First-principles data

At the DFT-r2SCAN level, Zn substituting for Al at the Σ5 (210)[001] symmetric tilt grain boundary in L12 Al3Sc (substituting for Al 2.9 Å from the boundary plane, one solute atom per 1.12 nm²) (remark: not checked against measurements) shows a segregation energy from a substitutional site in bulk Al3Sc (negative if bound) of -0.03 eV.